* La-Ni-Ga compound La₂Ni₂Ga (space group Cmmm, orthorhombic), V_La (q = 0) center, 30-atom cell, from the pure elements: r2SCAN meta-GGA formation energy 3.18 eV